ordered LaCd0.5Zn0.5PO in P-4m2 by MACE-MPA-0 (machine-learned potential) => lowest optical phonon frequency at Γ (imaginary shown as negative) 57.28 cm⁻¹